First-principles data

YNi2Ge2 (space group I4/mmm) (r2SCAN structure) was studied in LAK, where its Sharvin conductance per unit area through the (001) plane equals 0.713 ×10¹⁵ S/m², its Sharvin conductance per unit area through the (100) plane equals 0.624 ×10¹⁵ S/m², its Sharvin conductance per unit area through the (110) plane equals 0.605 ×10¹⁵ S/m², its Sharvin conductance per unit area through the (101) plane equals 0.667 ×10¹⁵ S/m² and its Sharvin conductance per unit area through the (111) plane equals 0.631 ×10¹⁵ S/m².

Within HSE06-D3(BJ)//r2SCAN+rVV10, the reaction GaI* + 2 F* → Ga vacancy + GaF2I(g) at a top Ga atom (originally bonded to 5 F) on five-coordinate site of GaF₃(011̄2) (lateral cell area of 2.01 nm²) (remark: not checked against measurements; a state may be metastable) is found to have a desorption energy (E_des) of the etch product of 4.00 eV.